Calculated properties

compound, symmetry, case, method, result
Ba2HgO2Br2, C2/m, "(010) surface, 10.6 Å film", DFT (PBEsol), ionization energy 5.00 eV
Au3Cu7 (100), "C2/m, No. 12", film 6.6 angstroms in thickness, r2SCAN+SOC, computed band gap 0.00 eV